Computed values

Na₃Sn₂ClF₆ (R3̄c, no. 167); SCAN; V/N 16.6 Å³/atom